Calculated properties

Hf₃PtS₈, isolated sheet
functional: HISS
CBM depth below vacuum: 4.9 eV

Al₂O₃ (P6₃/mmc), (101̄0) face, thickness t = 5.2 Å
functional: r²SCAN+D3(BJ)
CBM depth below vacuum: 3.0 eV
measured: Al2O3 (phase not stated): electron affinity = 1.92 eV

BiSbSnTe₄, isolated sheet
functional: r²SCAN+D3(BJ)-ATM
CBM depth below vacuum: 4.2 eV

CaO₄Sb₂ (C2/m), isolated sheet, 2L
functional: rVV10
CBM depth below vacuum: 2.5 eV